oxygen vacancy in amorphous In–Ga–Zn–O (In:Ga:Zn = 3:2:1), sample #6, 174 atoms
functional: HSE06 (relaxed in HSE06)
remark: a learned potential made the glass; not checked against measurements; corrected for the glass's own relaxation
percolation barrier for migration, referenced to the deepest site, charge +2: 1.73 eV